DFT results

Calculations on Ti2CN (space group Fd-3m) with r²SCAN yield a formation energy per atom of -1.5 eV/atom.